First-principles data

| formula | system | functional | Wiberg bond index of the Al–N bond to the leaving group | IAO atomic charge at the Al centre [e] | intrinsic atomic orbital (IAO) charge of the departing nitrogen [e] |
|---|---|---|---|---|---|
| the first intermediate in the aqueous cleavage of the Al-N bond of Al(OH)2(H2O)-NHAl(OH)2(H2O) (a cluster model of AlN) by oxalic acid | 3 further explicit waters, etchant at 1 mol/L, a path on which the metal first binds the new group; at this point: with the bond whole and a new group other than water on the metal | ωB97M-V/SMD//B3LYP-D4 | 0.43 | 1.45 | -1.04 |